{"formula": "F/H-terminated AlN(10-10) (one F per surface Al, one H per surface N)", "case": "etch step *AlF + HF(g) → *AlF-F + H (on 1 N) (HF splitting its H-F bond), in-plane cell area of 0.93 nm²", "xc": "r2SCAN+rVV10", "remark": "the saddle covers only a later part of the step", "Al-F distance at the transition state (a bond that the reaction forms) [Å]": 1.84, "F-H distance at the transition state (a bond that the reaction breaks) [Å]": 1.06, "lower bound on the transition state's imaginary frequency [cm-1]": 646}
{"formula": "RuAl(110) with 4.0 F per nm² on its terrace", "case": "etch step *AlF2 + *F → AlF3(g) (the Al is an adatom, and takes F from the terrace), 1.00 nm² cell", "xc": "r2SCAN+rVV10", "remark": "r2SCAN+rVV10's magnetism here may be an artefact", "Al-F distance at the transition state (a bond that the reaction forms) [Å]": 2.13, "Ru-F distance at the transition state (a bond that the reaction breaks, shorter of two) [Å]": 2.32, "Ru-F distance at the transition state (a bond that the reaction breaks, longer of two) [Å]": 3.11, "Al-F distance at the transition state (a bond that the reaction breaks) [Å]": 1.90, "lower bound on the transition state's imaginary frequency [cm-1]": 151}